Computed values

Q: What does PET-OMat-S+D3(BJ) (machine-learned potential) give for Al₂In₄P₅Sb (Pm)?
A: The cell volume per atom is 24.9 Å^3/atom.

Q: What does r2SCAN give for the (100) facet of indium gallium aluminum nitride (InGaAl₂N₄) (I4̄) (t_film = 9.0 Å)?
A: The mean nearest-neighbor separation is 1.871 Å, the separation of the film's two opposite outermost atomic planes is 8.276 Å and the minimum interatomic distance is 1.510 Å.

Q: What does LDA (VWN) give for Cu (110) (Fm3̄m) (t_film = 5.0 Å) (remark: doubtful: it includes the strain energy of another functional's geometry)?
A: The surface energy γ is 2.11 J/m².
Experimentally, Cu (Fm-3m) has a mean surface energy of 1.78 J/m².

Task: estimate the PBE result for gallium oxide (Ga₂O₃) (R3̄).
Answer: calculated min. direct gap 2.643 eV
Experimentally, Ga2O3 (β, C2/m) has a smallest direct gap of 4.9 eV (ARPES).